Q: What does r²SCAN give for La migration by the vacancy mechanism in TiAl3 [I4/mmm] (on Al's site, paired with a vacancy of Al)?
A: The La magnetic moment in the lowest-energy configuration is 0.29 μB, the relaxation volume in the lowest-energy state is 12.1 Å^3, the minimum La-Ti distance in the ground state is 2.70 Å and the minimum La-Al distance in the ground state is 2.93 Å.